[PBE0-D3(BJ) on r²SCAN+rVV10 geometries] non-crystalline LaAlO3, reaction Al-O + H2 → Al-H + H-O of one molecule with one Al-O bond, one typical bond, r(Al–O) = 1.81 Å, CN(attacked Al) = 5 O, CN(leaving O) = 2 Al + 1 La, θ at O = 114°, 125° relative to the bond (remark: a learned potential made the glass): computed gap of the cell at Γ (before the molecule comes) = 6.04 eV, computed gap of the cell at Γ (with the molecule beside it, before it reacts) = 6.08 eV
[r²SCAN on HSE06 geometries] beta-Si3N4 (P63/m, #176), Ir incorporated on the Si sublattice, charge -1, spin 1, about Cs symmetry, nucleus: Ir with 5 N at 1.94 to 2.51 Å, part of the defect and with the most spin (remark: the ground state is unsure): net spin on the atom (in its Voronoi cell) = 1.164 electrons